First-principles data

Task: estimate the DFT (r2SCAN) result for Lu4Ni2B3C4 (space group I4/mmm).
Answer: ρ_calc 9.49 g/cm3, decomposition energy ΔEd (compound minus competing phases) -8 meV per atom, cohesive energy (E_coh) 6.47 eV/atom and density of states at the Fermi level 0.32 per eV per atom